Crystal & System & Method & Remark & Binding energy (positive if bound) relative to interstitial F 9.4 Å into the Si0.75Ge0.25 (Fermi level at the VBM of Si0.75Ge0.25) [eV] & Binding energy (positive if bound) relative to interstitial F 9.4 Å into the Si0.75Ge0.25 (Fermi level at mid-gap of Si0.75Ge0.25) [eV] & Binding energy (positive if bound) relative to interstitial F 9.4 Å into the Si0.75Ge0.25 (Fermi level at the CBM of Si0.75Ge0.25) [eV] \\
\hline
Si dangling bond (backed by two Si and one Ge) with added F near the interface of nitrided SiO2 on Si0.75Ge0.25(110) strained to Si & depth in Si0.75Ge0.25 = 0.7 Å, relative to interface 1 & HSE06 hybrid DFT & one site in one model; the site was built around H, so may be tight; a lower structure may be missing; not checked against measurements & 2.72 & 3.17 & 2.65 \\